{"compound": "Al2InN3", "space_group": "Cmc21", "system": "point defect Hg_In, 1 out of 6", "method": "r²SCAN", "total magnetic moment per cell [μ_B]": 1, "maximum local spin moment [μ_B]": 0.403}
{"compound": "Li4SiGeO6", "space_group": "Cm", "system": "(010) surface, 14.2 Å film", "method": "HSE06@PBE", "computed band gap Eg [eV]": 6.0}
{"compound": "trivanadium tetrasulfide", "space_group": "P63/m", "system": "point defect Vac_S^{×} (6-fold site), 28-site supercell, μ_S at the S-rich limit", "method": "SevenNet-0 (machine-learned potential)", "E_form [eV]": 2.7}
{"compound": "NbTaVC3", "space_group": "P-1", "system": "point defect Vac_Ta^{×}, 24-atom simulation cell, with respect to the elemental phases", "method": "r²SCAN", "remark": "doubtful: it includes the strain energy of another functional's geometry", "E_form [eV]": 4.5}